amorphous 66.7SiO₂-22Al₂O₃-11.3Y₂O₃ (mol%) by r²SCAN with HSE06's shift (remark: a learned potential made the glass) -> calculated Tauc gap 6.45 eV, refractive index at 633 nm 1.618
amorphous 55.9ZrO₂-32.4TiO₂-11.7Bi₂O₃ (mol%) by r²SCAN with HSE06's shift (remark: a learned potential made the glass) -> calculated Tauc gap 3.96 eV, refractive index at 633 nm 2.321